Calculated properties

Calculations on the reaction Ir(hfac)(CO)<sub>2</sub>* → Ir(hfac)(CO)* + CO* on Ir(111) precovered with 5.0 O per nm² (1.61 nm² cell, hfac: hexafluoroacetylacetonate) with RPBE//rev-vdW-DF2 yield an activation barrier from the adsorbed reactant of 0.34 eV, an energy of the transition state relative to the gas-phase reactant of 0.16 eV and an energy of the transition state less that on the clean surface, both relative to the gas of 0.01 eV.
Calculations on Li on Zn's site next to Na on Zn's site in wurtzite ZnO (P63mc) (charge -1, spin 1/2, about C1 symmetry, nucleus: Zn with 4 O at 1.94 to 2.01 Å, 2.01 Å from the atom with the most spin) with HSE (remark: the isotropic part lacks core polarization) yield an isotropic ⁶⁷Zn hyperfine coupling a of -17.7 MHz and an axial ⁶⁷Zn hyperfine coupling b (A∥ = a + 2b) of 1.99 MHz.